one N2 molecule on free-standing monolayer h-BN with a four-atom hole (one N and its three neighbours) whose 6 rim atoms are replaced by O, at the transition state for passing through; r2SCAN+rVV10; distance of its centre of mass from the sheet's mid-plane 0.01 Å; lateral distance of its centre of mass from the defect's centre 0.01 Å; acute angle between the molecule's axis and the sheet's normal 5 degrees; Bader charge of the molecule -0.01 e; shortest distance from the molecule's N to the sheet's O 2.63 Å; N-N bond length in the molecule 1.095 Å
niobium telluride (Nb2Te3) (space group C2/m, monoclinic), r2SCAN-relaxed structure, b < c < a; r2SCAN + Boltzmann transport with a constant mean free path (remark: not checked against measurements; without dispersion, so weakly bound layers or chains may lie too far apart); transverse orbital magnetoresistance Δρ/ρ (averaged over three axes, with field times mean free path at 100 T nm) 3.9 %; transverse orbital magnetoresistance Δρ/ρ (averaged over three axes, with field times mean free path at 1000 T nm) 92 %; longitudinal orbital magnetoresistance Δρ/ρ (averaged over three axes, with field times mean free path at 100 T nm) 2.4 %; longitudinal orbital magnetoresistance Δρ/ρ (averaged over three axes, with field times mean free path at 1000 T nm) 41 %
clean W(110) surface, surface W atom (bonded to 10 W, and to Cl and B of the adsorbate; 0.1 Å above the adsorbate-free surface's top heavy atom; one of 3 alike) beside intact adsorbed BCl3, coverage = 0.88/nm2; r2SCAN+rVV10 (remark: at best metastable, as a reacted form is lower); shortest bond length W-W 2.73 Å; longest bond length W-W 3.23 Å; bond length W-Cl (to the adsorbate) 2.54 Å; bond length W-B (to the adsorbate) 2.60 Å
AlCl3 adsorbed on bare α-Al2O3(0001), coverage 0.73 per nm², intact; rev-vdW-DF2//r2SCAN+rVV10 (remark: not checked against measurements); adsorption energy (against half a free Al2Cl6 molecule) -4.66 eV
gas-phase reaction Hf(MeCp)2(CH3)2 + HOSiH2OSiH2OH → Hf(OSiH2OSiH2OH)(MeCp)(CH3)2 + MeCpH, second reactant: a molecular model of a pair of neighbouring silanols; surface modeled: silica; MeCpH: 1-methylcyclopentadiene; transition-state theory with Eckart tunneling on PBE0-D3(BJ)//ωB97X-D3(BJ) (remark: not checked against measurements; a proton relay through the neighboring OH wasn't searched, and can be far lower; another of the model's groups binds in the highest saddle, which may lie too low; part of the path wasn't followed, so the barrier may be higher); log10 of the rate constant in cm³ molecule⁻¹ s⁻¹ (100 °C, high-pressure limit) -22.5; log10 of the rate constant in cm³ molecule⁻¹ s⁻¹ (200 °C, high-pressure limit) -21.5; log10 of the rate constant in cm³ molecule⁻¹ s⁻¹ (300 °C, high-pressure limit) -20.7; log10 of the rate constant in cm³ molecule⁻¹ s⁻¹ (400 °C, high-pressure limit) -20.2
cobalt silicide (CoSi2) (space group Fm-3m, cubic), Ag diffusion by exchange with a vacancy, substituting for Co, as a complex with a vacant Co site; PBEsol on r2SCAN geometries (remark: not checked against measurements; an upper bound; activation energies built on it missed their lab check); migration barrier (in all three dimensions) 2.23 eV; top of the highest hop in which the guest moves (above the lowest guest-vacancy pair) 1.65 eV
Y,Nb co-doped antipolar orthorhombic Pbca HfO2 with 3.12% Y and 3.12% Nb on the cation sites, no applied stress, one SQS realization with cell contents Hf30YNbO64; r2SCAN+rVV10; volume per cation site 32.98 Å³
β-Ga2O3 (space group C2/m, monoclinic), Hf–N defect pair (Hf_Ga–N_O), q = 0, 4-coordinate O and 6-coordinate Ga sites, point group C1; PBEsol at r2SCAN's lattice; bond length N-Ga (the shortest at the defect) 1.850 Å
lone S atom on a substrate-free pristine SiO2 bilayer with a hexagonal lattice; transition-state theory on r2SCAN+rVV10 (remark: not checked against measurements; the atom probably desorbs more easily than it passes; rough, by a factor of ten or more; no tunnelling); log10 of the rate of crossing the barrier through the sheet in s⁻¹ (from where it lands, 25 °C) 1.1; log10 of the prefactor for crossing the barrier through the sheet in s⁻¹ (from where it lands, 25 °C) 10.9; log10 of the rate of crossing the barrier through the sheet in s⁻¹ (from where it lands, 400 °C) 6.6; log10 of the prefactor for crossing the barrier through the sheet in s⁻¹ (from where it lands, 400 °C) 10.9
gaseous HfF2, name: hafnium difluoride; ωB97M-V without VV10//ωB97X-D3(BJ) (remark: the spin-orbit correction may lower a closed shell slightly too much); dipole moment 1.17 D
gas-phase dissociative ionization e⁻ + Ni(EtCp)F → Ni(EtCp)⁺ + F + 2 e⁻; B2GP-PLYP-D3(BJ)//ωB97X-D3(BJ) (remark: not checked against measurements; a ground state's spin is unsure); thermochemical threshold energy at 0 K 11.87 eV
gaseous Zr(NCO)4, name: tetrakis(isocyanato)zirconium; binary-encounter-Bethe (BEB) theory on Hartree-Fock orbitals with an ωB97M-V threshold (remark: not checked against measurements; Hartree-Fock's electronic state may differ from DFT's); electron-impact ionization rate coefficient (Maxwellian electrons, kT = 2 eV) 1.9e-16 m³/s; electron-impact ionization rate coefficient (Maxwellian electrons, kT = 3 eV) 1.9e-15 m³/s; electron-impact ionization rate coefficient (Maxwellian electrons, kT = 5 eV) 1.6e-14 m³/s; electron-impact ionization rate coefficient (Maxwellian electrons, kT = 10 eV) 9.9e-14 m³/s